First-principles data

Within MACE-MPA-0+D3(BJ) (machine-learned potential), BaSb₂B₂O₇ (#155) is found to have a bulk elastic modulus of 79 GPa. Within DFT-r2SCAN, the Ba_Sr defect in SrYIr₄ (#216) (1 in 4) is found to have an energy of substitution of 0.99 eV. The Ge_Si defect (site 3 of 4) in Ir₃RhSi₄ (#6) (1 in 16) was studied in DFT-PBEsol, where its DOS within ~0.4 eV of E_F equals 0.356 states/eV per atom. Within PET-OMat-S (machine-learned potential), ScRh₆Ga₅ (#65) is found to have a lowest zone-centre optic mode frequency (negative when imaginary) of 89.82 cm^-1. Within DFT-PBEsol, a (101) film of Ta5Nb2 (about 10 Å thick ({710} on the underlying cubic axes), with Ti for the outermost Ta) is found to have a work function φ of 3.58 eV. Within DFT-r2SCAN, the Cu_Si defect in Hf₅Si₃ (#193) (1 in 12) is found to have a lattice parameter along the a axis of 7.854 angstrom, a c lattice constant of 5.503 angstrom, a mean dopant-site bond length (CN = 11) of 2.882 angstrom and a volume change per atom of 0.100 %. The (10-10) face of YNiIn (#189) (19.1 Å film) was studied in PET-OMat-S (machine-learned potential), where its surface energy per unit area equals 1.22 J/m². Li12Cu3Se2Br13 (P1) (close pair) was studied in TM (remark: doubtful: it includes the strain energy of another functional's geometry), where its energy change ΔE on forming the pair from isolated defects equals 1.132 eV. The Li_Ga defect in Ca₆MgGa (#12) (1 in 4) was studied in DFT-PBEsol, where its DOS within ~0.4 eV of E_F equals 0.946 states/eV per atom. Within optB88-vdW, the Se_S defect (site 2 of 5) in TaW₃S₅Te₃ (#6) (1 in 10) is found to have a DOS within ~0.4 eV of E_F of 0.325 states/eV per atom. Within DFT (LDA), the Ag_Mn defect in MnO (#166) (under -3.6% of biaxial strain in the (0001) plane, 1 in 14) (remark: doubtful: it includes the strain energy of another functional's geometry) is found to have an energy of substitution of 1.70 eV. Within DFT-r2SCAN, Sc₃NiAl₃Si₂ (#189) is found to have a formation energy per atom of -0.78 eV atom⁻¹. Within r2SCAN+SOC, the neutral V_Pd defect in SrPdZnGa (#160) (32-atom cell, from the pure elements) (remark: doubtful: it includes the strain energy of another functional's geometry) is found to have a formation energy E_f of 1.72 eV. KAgF₆ (#166) was studied in DFT-HSE06, where its calculated band gap equals 3.62 eV. Within DFT-r2SCAN, a neutral As vacancy (next to 4 Al) in InAl5As6 (C2) (48-atom cell) is found to have a total magnetization of the cell of 1 Bohr magnetons and a max. atomic spin moment m_s of 0.094 Bohr magnetons. Within DFT-PBEsol, the (010) face of ordered In₀.₄Ga₀.₂Al₀.₄As (#44) (4.1 Å film) is found to have a VBM depth below vacuum of 5.25 eV. Within GW (G0W0@PBEsol), the (010) face of MgSnPAs (#9) (4.2 Å film) is found to have a calculated smallest direct gap of 2.831 eV. Within MS-B86bl, the neutral V_In defect in TaFe₄In (#216) (24-atom cell) is found to have a DOS within ~0.4 eV of E_F of 0.751 states/eV per atom, a spin polarisation in the vicinity of the Fermi level of -6.07 %, a total magnetization of the cell of 27.52 Bohr magnetons and a max. atomic spin moment m_s of 2.165 Bohr magnetons. Within DFT (LDA), the neutral Mg_Cu defect (site 4 of 4) in Mg₃YCu₈ (#8) (36-atom cell) is found to have a DOS within ~0.4 eV of E_F of 0.447 states/eV per atom. Mn substituting for Ti (next to 2 Ge, 2 Mo, 3 Si and 4 Ti) in Ti5Mo5Ge3Si3 (Cm) (1 in 10) was studied in DFT-r2SCAN, where its energy of substitution equals 1.32 eV. Within DFT-r2SCAN, the (110) face of LaCu₂SnSb (#129) (6.6 Å film) (remark: doubtful: the cells may differ in a second way, such as a distortion that only some of them made, so their differences needn't come from the stated change) is found to have a work function φ of 4.11 eV. Within PET-OMat-S (machine-learned potential), the (110) surface of MgAgBi (F-43m) (7.0 Å film) is found to have a surface energy per unit area of 0.45 J/m². Within DFT-HSE06, the (010) face of Fr₄RbBr₅ (#71) (3.6 Å film) is found to have a nearest-neighbor distance averaged over all atoms of 3.675 angstrom, an extent of the slab's atomic coordinates along the surface normal of 0.000 angstrom and a closest atom–atom distance of 3.543 angstrom. Within DFT-PBEsol, Ca₂MgIn₆ (#164) is found to have a calculated band gap of 0.00 eV.